Calculated properties

| Compound | Space group | Theory | Result |
|---|---|---|---|
| rhombohedral KInCl3 | R-3 | SevenNet-l3i5 (machine-learned potential) | bulk modulus B0 15 GPa |
| monoclinic AlBPSb | Pm | PBEsol | V/N 19 Å³/atom |